When Zn substituting for Pd in Pd2AgSn (space group P4/mmm) (1 in 16) is calculated with PBEsol, the unit-cell parameter a is 4.185 Å, the unit-cell edge length c is 3.746 Å, the average bond length at the dopant site (12 nearest neighbors) is 2.845 Å and the volume change per atom is 0.384 %.
When the (110) surface of zirconium iron nitride Zr3FeN (space group Cmcm, #63) (6.2 Å film) is calculated with r²SCAN, the average nearest-neighbor distance ⟨d_NN⟩ is 2.204 Å, the slab thickness between the outermost nuclei is 5.078 Å and the shortest interatomic distance d_min is 2.085 Å.
When the (110) surface of CoNiCu intermetallic (space group P4mm, #99) (3.5 Å film) is calculated with optB88-vdW (remark: doubtful: it includes the strain energy of another functional's geometry), the specific surface energy is 2.5 J m-2.
When Si substituting for Al in LaGaAl (space group P63/mmc) (1 in 8) is calculated with r²SCAN, the substitution energy is -0.5 eV.
When the V_{In}× defect in nickel indium bismuth antimonide Ni6In2BiSb (space group P-6m2, #187) (30-atom cell, from the pure elements) is calculated with MACE-MPA-0 (machine-learned potential), the formation energy is 2.5 eV.
We ran PET-OMat-S (machine-learned potential) on RhCo4Ga5 intermetallic (space group P4/mmm, #123) (remark: without LO-TO splitting) and found that its highest phonon wavenumber at q = 0 (without LO–TO splitting) is 247 cm⁻¹.
When the (010) surface of Ba2HgO2Br2 (space group C2/m) (6.4 Å film) is calculated with HSE06, the specific surface energy is 0.4 J m-2.
When the (110) surface of Y3Cu2Al intermetallic (space group P4/mmm, #123) (4.9 Å film) is calculated with LDA (remark: doubtful: it includes the strain energy of another functional's geometry), the specific surface energy is 1.3 J m-2.
We ran r²SCAN on ordered Hf0.5Ti0.5Te2 (space group Imma, #74) and found that its ΔH_f is -0.9 eV/atom.
We ran PBEsol on the Ru_{Ag} defect in monoclinic Ag2CO3 (1 in 12) and found that its total spin moment m_s of the cell is 2.992 μ_B.
We ran HSE06 on a (100) thin film of Fe2Pd8Ag intermetallic (about 13 Å thick (on the ordered crystal's own axes), with Ni for the outermost Fe) and found that its work function φ is 4.6 eV.
We ran HSE06 on Si substituting for P (site 1 of 5) in In3Ga5P8 (space group Amm2) (1 in 16) (remark: doubtful) and found that its substitution energy is 2.1 eV.
We ran MACE-MPA-0 (machine-learned potential) on the O_{i}× defect in HfRh2Cu intermetallic (space group P4/mmm, #123) (32-atom cell, from the pure elements) and found that its formation energy is -0.8 eV.
We ran MACE-MPA-0 (machine-learned potential) on the lead titanium tin oxide Pb3Ti2SnO9 (space group Cm, #8) and found that its volume is 14 Å3/atom.
When the Nb_{Ir}× defect in Ta2NbIr intermetallic (space group P4_2/mmc, #131) (32-atom cell) is calculated with rev-vdW-DF2, the density of states within about 0.4 eV of the Fermi energy is 0.677 states/eV per atom.
We ran LDA on a sheet of Hf5SSe8Te (space group Cm) (1 layer) and found that its computed band-gap energy is 0.4 eV.
When the V_{Mo}× defect in WMo2Ru3 intermetallic (space group P-6m2, #187) (54-atom cell, from the pure elements) is calculated with PBEsol, the formation energy is 2.8 eV.
We ran AM05 on the V_{Sr}× defect in strontium zinc silicide SrZnSi (space group P6_3/mmc, #194) (24-atom cell, from the pure elements) (remark: doubtful: it includes the strain energy of another functional's geometry) and found that its formation energy is 3.4 eV.
We ran HSE06 on the platinum nickel silicide PtNi2Si3 (space group R3m, #160) (remark: doubtful: it includes the strain energy of another functional's geometry) and found that its ΔH_f is -0.4 eV/atom.
We ran r²SCAN on the (010) surface of CuBSSe (space group Cc) (10.8 Å film) and found that its EA is 3.9 eV.
We ran PBEsol on Ra2CaSeO6(110) surface (space group Fm-3m, #225) (5.9 Å film) and found that its computed direct band gap is 1.627 eV.
When Ba2Ag2CoO2Se2 (space group I4/mmm, #139) is calculated with PBEsol, the net spin moment is 0.3 μB/atom.
When the (110) surface of ScNi5Al4 (space group P4/mmm) (4.1 Å film) is calculated with r²SCAN, the average nearest-neighbor distance ⟨d_NN⟩ is 2.442 Å, the slab thickness between the outermost nuclei is 2.379 Å and the shortest interatomic distance d_min is 2.369 Å.
We ran MS-PBEl on a (010) thin film of SrLa5Ag6 intermetallic (about 8 Å thick ({110} on the underlying cubic axes), with Mg for the outermost Ag) (remark: doubtful) and found that its density of states within about 0.2 eV of the Fermi energy is 1.194 states/eV per atom.